Calculated properties

- Mo2VTa [Fm-3m, cubic]: r2SCAN meta-GGA shear modulus 71 GPa, Young's modulus 194 GPa
- LaCI [C2/m]: r2SCAN, from the optical spectrum plasma energy of the free electrons 2.23 eV
- Zn10Mg5Ca3 [Cc, monoclinic]: r2SCAN meta-GGA volume 19.0 Å³ per atom
- Zn2MgCaO4 [Pmn2_1, orthorhombic]: r2SCAN meta-GGA bulk modulus 120 GPa